zinc-blende InAs (F-43m), Cl on As's site, charge +2 | PBEsol (remark: the host's gap nearly or wholly closes in this functional) | Cl–In bond-stretching force constant (4 nearest In neighbours) -0.1 eV/Å²